Calculated properties

Cd5HgTe6 (C2, No. 5) by TM (remark: doubtful: it includes the strain energy of another functional's geometry) -> formation enthalpy -0.28 eV/atom
TiGeTe4 (Cmc2_1, No. 36), Se at the Te position (SeTe) (site 4 of 4), 1 in 24 by r2SCAN+D3(BJ)-ATM -> energy of substitution -0.39 eV
Au2GeBi2 (P-1, No. 2), (100) slab, 7.9 Å film by HSE12s -> calculated energy gap 0.00 eV
Sr4Pt2Cu6PbAs7 (Cm), far pair by r2SCAN+rVV10 (remark: doubtful: the cells may differ in a second way, such as a distortion that only some of them made, so their differences needn't come from the stated change) -> pair interaction energy (negative = attractive) -0.202 eV
LaPd4Zn (Cmmm, No. 65), neutral La self-interstitial (La_{i}), 36-atom cell, from the pure elements by r2SCAN+SOC (remark: doubtful: it includes the strain energy of another functional's geometry) -> E_f 1.50 eV
CdHgGeSe4 (I-4, No. 82), neutral vacant Hg site (VHg), 35-atom cell by HSE06 -> calculated ε(lowest unoccupied) − ε(highest occupied) 1.071 eV, net spin magnetization integrated over the cell 2 μB, maximum spin magnetic moment on a single atom 0.301 μB
Tl2MnSnTe4 (I-42m, No. 121), neutral vacant Mn site (VMn), 32-atom cell by B3LYP (remark: not the ground state) -> calculated largest eigenvalue gap in the neighborhood of the Fermi level 0.746 eV, net spin magnetization integrated over the cell 13 μB, maximum spin magnetic moment on a single atom 4.394 μB
Cu3Au-type MnNi3, Li at the Mn position (LiMn), 1 in 8 by PBEsol -> density of states within about 0.4 eV of the Fermi energy 1.193 states/eV per atom, spin polarization P close to the Fermi level 14.78 %, net spin magnetization integrated over the cell 31.93 μB, maximum spin magnetic moment on a single atom 3.018 μB
Sb2Se3 (C2/m) by rev-vdW-DF2 -> calculated energy gap 0.00 eV; vs lab value: Sb2Se3 (orthorhombic, Pnma): band gap = 1.2 eV (0 K, approximate)
AgBr3 (R-3m), (11-20) surface, 8.4 Å film by SCAN+rVV10 -> CBM depth below vacuum 5.45 eV
Zr2SSe2Te (Cm) by rev-vdW-DF2 -> calculated energy gap 0.00 eV
ZrCu2Ga (P6_3/mmc, No. 194), (10-10) slab, 3.6 Å film by r2SCAN -> γ_surf 2.17 J/m2
Nb3Au (P4/mmm, No. 123), Cu at the Au position (CuAu), 1 in 8 by r2SCAN -> unit-cell edge length a 3.378 Å, c-axis lattice parameter 6.197 Å, avg. dopant–NN distance (14 neighbors) 3.021 Å, volume change per atom -0.804 %
NaAg4Cl5 (I4/mmm, No. 139), (100) slab, 5.8 Å film by vdW-DF-cx (remark: doubtful: the cells may differ in a second way, such as a distortion that only some of them made, so their differences needn't come from the stated change) -> ionization potential (IP) 5.20 eV
KIn2F7 (Cmmm, No. 65) by HSE06 -> mass per unit volume 4.371 g/cm3, nearest-neighbor distance averaged over all atoms 2.196 Å, unit-cell edge length a 6.704 Å, lattice constant b 10.94 Å, c-axis lattice parameter 4.163 Å, mean interatomic distance between indium and its 7 nearest neighbouring atoms 2.136 Å; vs lab value: KIn2F7 (P21/m): density = 4.58 g/cm³ (single crystal, measured density)
Mg2Zn3S4Se (Imm2, No. 44), (010) slab, 7.8 Å film by HISS -> CBM depth below vacuum 3.13 eV